DFT results

Within r2SCAN+D3(BJ), PdSe2 [C2/c] is found to have a G_Hill of 33.16 GPa, a Young's modulus (Voigt–Reuss–Hill average) of 83.59 GPa, an E − E_1T of -6.33 meV/atom, a VRH Poisson's ratio of 0.260, a polycrystalline P-wave velocity of 3.772 km/s and a transverse acoustic velocity vT in polycrystalline form of 2.147 km/s. Al2CdO4 [Imma] ((001) plane strained biaxially by +4.5%) was studied in HSE06, where its volume equals 11.0 A^3/atom. SrFe2Se4 [I4/m] (+0.8% biaxial strain in the (001) plane) was studied in v2-sregTM, where its DOS within ~0.2 eV of EF equals 0.789 states/eV per atom, its spin polarization P close to the Fermi level equals 26.78 % and its maximum atom-resolved spin moment equals 1.854 μB. C7H7ClO4 [P-1] was studied in HSE06+D3, where its calculated bandgap equals 3.81 eV.